Relaxed structures from a DFT study of the reaction NH2* → NH* + H* on Mo(321) precovered with 14.4 NH per nm²

They can include metastable forms and reference structures, such as a clean host or a free molecule. Learned potentials proposed many of the starting structures, and made any amorphous part.

A slab (H16Mo66N16), relaxed in rev-vdW-DF2 with the first 30 atoms held:
98
Lattice="9.9571 0 0 -1.9914 11.1768 0 0 0 25" pbc="T T F"
Mo 0 0 6
Mo 7.966 1.863 6
Mo 5.974 3.726 6
Mo 3.983 5.588 6
Mo 1.991 7.451 6
Mo 0 9.314 6
Mo 2.987 0.532 6.841
Mo 0.996 2.395 6.841
Mo 8.961 4.258 6.841
Mo 6.97 6.121 6.841
Mo 4.978 7.983 6.841
Mo 2.987 9.846 6.841
Mo 5.974 1.065 7.683
Mo 3.983 2.927 7.683
Mo 1.991 4.79 7.683
Mo 0 6.653 7.683
Mo 7.966 8.516 7.683
Mo 5.974 10.379 7.683
Mo 8.961 1.597 8.525
Mo 6.97 3.46 8.525
Mo 4.978 5.322 8.525
Mo 2.987 7.185 8.525
Mo 0.996 9.048 8.525
Mo -0.996 10.911 8.525
Mo 3.983 0.266 9.366
Mo 1.991 2.129 9.366
Mo 0 3.992 9.366
Mo 7.966 5.854 9.366
Mo 5.974 7.717 9.366
Mo 3.983 9.58 9.366
Mo 6.95 0.809 10.189
Mo 4.956 2.673 10.186
Mo 2.972 4.543 10.191
Mo 0.987 6.407 10.174
Mo -1.013 8.278 10.179
Mo 6.95 10.129 10.195
Mo 7.958 3.182 11.028
Mo 1.99 8.78 11.044
Mo -0.015 1.338 11.057
Mo 5.969 5.043 11.063
Mo 3.993 6.92 11.052
Mo -0.014 10.65 11.056
Mo -0.993 5.641 11.838
Mo 4.968 0.028 11.92
Mo 2.976 1.897 11.924
Mo 0.983 3.766 11.906
Mo 6.983 7.482 11.916
Mo 4.982 9.354 11.926
Mo 8.041 0.49 12.809
Mo 6.022 2.322 12.797
Mo 4.022 4.196 12.802
Mo 2.072 6.079 12.786
Mo 0.103 7.965 12.764
Mo 8.046 9.819 12.791
Mo 6.942 4.836 13.547
Mo 0.947 1.208 13.632
Mo 8.886 3.138 13.591
Mo 4.961 6.734 13.619
Mo 2.991 8.626 13.613
Mo 0.96 10.497 13.624
N 1.359 7.294 14.248
N 7.362 1.758 14.263
N 5.331 3.555 14.258
N 3.337 5.424 14.274
N -0.692 9.091 14.269
N 7.34 11.032 14.274
Mo -0.199 5.547 14.43
Mo 7.739 7.339 14.432
Mo 3.737 1.843 14.624
Mo 1.731 3.71 14.636
Mo 5.764 9.278 14.606
Mo 3.75 11.159 14.631
N 2.242 0.522 15.102
N 0.203 2.447 15.086
N 6.321 6.028 15.071
N 4.288 7.948 15.098
N 2.275 9.826 15.086
H 7.302 1.772 15.293
H 5.329 3.636 15.283
H 3.316 5.481 15.302
H 1.34 7.331 15.275
H -0.756 9.2 15.291
H 7.292 11.062 15.302
N 7.062 8.492 15.928
N 4.96 1.17 16.015
N 2.928 3.053 16.013
N 0.747 4.961 15.979
N 4.997 10.465 15.993
H 2.01 0.308 16.079
H -0.057 2.259 16.06
H 6.069 5.865 16.052
H 4.035 7.746 16.073
H 2.042 9.619 16.064
H 6.794 8.214 16.88
H 4.978 1.213 17.04
H 2.943 3.068 17.039
H 0.868 5.13 16.982
H 5.022 10.487 17.018
